First-principles data

We ran r²SCAN on MgTm2Ge2 (P4/mbm, no. 127) and found that its real permittivity ε′ at 633 nm is 12 and its ε″(633 nm) is 19.